{"formula": "(101) surface of α-cristobalite SiO2 with 4.9 Q³ silanols/nm²", "case": "band of the rock of CH3 bonded to Mo (mixed with the Mo-C stretch of CH3 bonded to Mo; the lower in wavenumber of 2 such; one mode per cell) at the reacting site after the step O-MoCl4* + AlMe3 → O-MoMeCl3* + AlMe2Cl (earlier: MoCl5 binds at O-H and loses Cl as HCl), supercell cross-section 1.6 nm²", "xc": "r2SCAN+rVV10", "remark": "the product may have lower forms", "share of the named motion in the band [%]": 71}